Simulation summary

We ran r²SCAN+rVV10 on wurtzite AlN with Yb replacing Al at the 180° domain wall on (11-20) (IDB in the armchair configuration, defect charge q = 0, DW area of 107 Å² per defect) and found that its minimum Yb bond length at the lowest-energy domain-wall site is 2.13 Å, its Yb Bader charge at the energetically favoured wall site is 1.91 e, its shortest bond length of Yb in the energetically favored domain is 2.13 Å and its Bader charge of Yb in its preferred domain is 1.91 e.